{"formula": "Au4Ga7Al intermetallic", "sg": "Amm2", "case": "Ga_Au^0 defect (next to 8 Ga), supercell size: 24 atoms", "xc": "DFT-PBEsol", "electronic DOS in a window of about ±0.4 eV centered on the Fermi energy [states/eV per atom]": 0.312}